Calculated properties

compound; space group; system; functional; remark; result
Cd-substituted InAs (F-43m, 3.7% Cd occupancy on the In site, 6.6×10²⁰ cm⁻³); -; ordered neutral dopants, r2SCAN+rVV10 lattice parameters of the pristine host, spin-orbit coupling neglected; HSE06 on r²SCAN geometries; not checked against measurements; "E_F depth below E_V (undoped host in the RBA, same hole density p) 0.212 eV; g(E_F) of the undoped host in the rigid-band model at equal hole concentration 4.8e+21 per eV per cm³"
WF6 adsorbed on fluorinated α-Al2O3(0001), with 15.3 bridging F per nm²; -; coverage 0.73 per nm², intact; rev-vdW-DF2//r²SCAN+rVV10; not checked against measurements; adsorption energy, defined as E(adsorbate/surface) − E(surface) − E(free adsorbate) -0.19 eV
bare Ru(0001); -; "surface Ru atom (bonded to 9 Ru, and to Cl and Al of the adsorbate; level with the adsorbate-free surface's top heavy atom) beside intact adsorbed AlMe2Cl, coverage 0.99 per nm²"; PBEsol ΔSCF on r²SCAN+rVV10 geometries; "its lab check passed, but had no case like this; at best metastable, as a reacted form is lower"; "binding energy of the Ru 3d5/2 photoemission line (zero at the Fermi level, calibrated using one measured line) 279.74 eV; ΔBE(Ru 3d5/2) vs. the substrate peak -0.25 eV"
MoO2(C2H4)Cl(a) → MoO2Cl(a) + C2H4(a) on the molybdenum (110) surface; -; -; rev-vdW-DF2; this method missed its lab check; activation barrier relative to the adsorbed reactant 0.85 eV
beta-Si3N4; P63/m; substitutional Os on the Si site, spin magnetic moments of 1 and 0 μB in charge states -1 and -2, respectively, metastable in charge state -1; HISS; "one charge is never the lowest (negative U); the spin is unsure; this method missed its lab check"; "transition level ε(2-/1-) measured from the VBM 2.41 eV; transition level ε(2-/1-) measured down from the CBM 4.22 eV"
indium phosphide InP; -; substitutional O on the P site, charge-neutral, 1 unpaired spin; PBEsol (partly with r²SCAN force constants) + T-matrix and Boltzmann transport; "the same calculation in r2SCAN missed its lab check; leaves out scattering by the defect's spin or reorientation"; "300 K lattice thermal conductivity at a defect density of 1E17 cm-3 51.1 W/m·K; k_L (300 K, defect conc. 1e18 cm⁻³) 50.8 W/m·K; lattice thermal conductivity at 300 K for a defect concentration of 1 × 10¹⁹ cm⁻³ 48.2 W/m·K; k_ph (300 K, defect conc. 1e20 cm⁻³) 35.3 W/m·K; κ_L at 300 K with 1 × 10²¹ defects/cm³ 18.0 W/m·K"
transition-state structure for vapor-phase formation of MoO(NH2)Cl3 and SiCl(OSiH3)3 from MoOCl4 and Si(NH2)(OSiH3)3; -; "singlet path; second reactant: a molecular model of an amino group on oxide; surface modeled: silicon oxynitride"; ωB97X-D3(BJ); -; "imaginary frequency ν‡ (absolute value) 49 cm⁻¹; overall charge on the first reactant's atoms by Hirshfeld (stockholder) partitioning 0.12 e"
4H-SiC; -; F in an interstitial position complexed with F in an interstitial position, 4H, q = 0, C1 defect symmetry; r²SCAN; -; "d(F–C) at the defect 1.571 Å; average F–Si distance over 2 Si neighbors of the defect F atom closest to Si 1.845 Å; net integrated spin magnetization 0 μB"